We ran PBEsol on Zr at the coincidence interface of Cu(001) with TiN(001) (one solute atom per 0.83 nm², matched at 13:9 surface cells, rotated by 33.7°, TiN strained by 1.5% and 1.5%) (remark: not checked against measurements; an idealized interface, with no sites tried inside the TiN) and found that its E_seg,min (from a bulk Cu substitutional site, negative if bound) is -1.42 eV.
We ran r²SCAN on an O atom (bonded to 1 In, 1 Ga and 1 Zn; 2.90 Å from the defect) at an O vacancy holding one H (charge +1; as H on metal; the missing O was bonded to 4 In; nearest metals In at 2.1 Å, In at 2.2 Å, In at 2.6 Å, In at 2.6 Å and In at 3.7 Å) in amorphous mixed oxide of indium, gallium and zinc in the atomic proportions 3:1:1 (remark: not checked against measurements; a learned potential made the glass; without the cell's charged background, about 0.2 eV higher per unit of positive charge; with the core hole its sign may differ) and found that its O 1s binding energy shift in the initial-state approximation, relative to the O mean in the pristine film is 0.02 eV and its O 1s BE shift (initial state only, same atom, defective minus pristine) is 0.28 eV.